{"compound": "α-AlAsO4", "method": "r2SCAN meta-GGA", "m*_DOS (electrons) [m_0]": 0.50, "effective density of states for electrons at T = 300 K [cm^-3]": 8.9e+18, "energy separation between the two lowest conduction bands [eV]": 1.13, "effective mass of holes [m_0]": 9.3, "density-of-states mass md* for holes [m_0]": 16, "effective DOS Nv (T = 300 K) [cm^-3]": 1.5e+21}
{"compound": "InSb3Zn3", "space_group": "R-3", "method": "r2SCAN+rVV10", "modulus of the indium nuclear quadrupole coupling e²Qq/h [MHz]": 3.58, "highest ν_NQR(In) [MHz]": 0.597, "electric field gradient Vzz at Sb [×10²¹ V/m²]": -2.65, "asymmetry parameter η of the Sb EFG tensor": 0.81, "modulus of the antimony nuclear quadrupole coupling e²Qq/h [MHz]": 34.8, "highest ν_NQR(Sb) [MHz]": 9.50}
{"compound": "ordered CoGa0.5Al0.5", "space_group": "Fm-3m", "method": "r2SCAN meta-GGA", "DOS at EF [per eV per atom]": 0.21}
{"compound": "BaO2PPa", "space_group": "P4mm", "method": "r2SCAN meta-GGA", "Ba 5p electron count per atom (filled states)": 5.9, "barium 5p band centre (filled states only, valence band top at zero) [eV]": -12.43, "Pa 6d electron count per atom (filled states)": 2.0, "protactinium 6d band centre (filled states only, valence band top at zero) [eV]": -4.10, "Pa 5f electron count per atom (filled states)": 1.6, "protactinium 5f band centre (filled states only, valence band top at zero) [eV]": -2.72}
{"compound": "MoV2", "space_group": "I4/mmm", "method": "r2SCAN meta-GGA", "electric field gradient Vzz at V [×10²¹ V/m²]": -0.22, "asymmetry parameter η of the V EFG tensor": 0.00, "modulus of the vanadium nuclear quadrupole coupling e²Qq/h [MHz]": 0.272, "highest ν_NQR(V) [MHz]": 0.058, "electric field gradient Vzz at Mo [×10²¹ V/m²]": -0.64, "asymmetry parameter η of the Mo EFG tensor": 0.00}
{"compound": "MnPdRhSn", "space_group": "I-4m2", "method": "r2SCAN meta-GGA", "plasma frequency [eV]": 3.97, "r.m.s. Fermi speed [×10⁵ m/s]": 5.14, "electrical resistivity times electron MFP [×10⁻¹⁶ Ω m²]": 16.7, "smallest intraband plasma frequency [eV]": 2.53, "maximum plasma energy ħω_p [eV]": 4.52, "ρ0λ along the best axis [×10⁻¹⁶ Ω m²]": 13.2}
{"compound": "BiGa2Sr6", "space_group": "Immm", "method": "r2SCAN meta-GGA", "formation energy [eV per atom]": -0.49}
{"compound": "Ca2Ir3NiSb4", "space_group": "P-4m2", "method": "r2SCAN meta-GGA", "imaginary dielectric function ε2 (interband only) at 0.5 eV": 60, "imaginary dielectric function ε2 (interband only) at 0.75 eV": 49, "imaginary dielectric function ε2 (interband only) at 1 eV": 29, "imaginary dielectric function ε2 (interband only) at 1.25 eV": 26, "imaginary dielectric function ε2 (interband only) at 1.5 eV": 17, "imaginary dielectric function ε2 (interband only) at 2 eV": 9.9}